compound & space group & theory & remark & E_f [eV atom⁻¹] \\
\hline
RbCaRhF6 & F-43m & GGA-PBEsol & - & -2.52 \\
RuAl2B2 & P4/mbm & HSE & - & -0.41 \\
BaCaBi & P4/nmm & PET-MAD-S 1.6 (machine-learned potential) & - & -0.96 \\
PbSnZnSe3 & P2_1/m & HSE & - & -0.55 \\
SiSSe & Ima2 & r2SCAN+rVV10 & - & -0.64 \\
W2Nb2CN & P3m1 & MACE-MPA-0 (machine-learned potential) & - & -0.35 \\
K2FeFCl4 & P4/mmm & rSCAN & not the ground state & -1.95 \\
HfZrTiSnS8 & P2/m & SCAN & doubtful: it includes the strain energy of another functional's geometry & -1.35 \\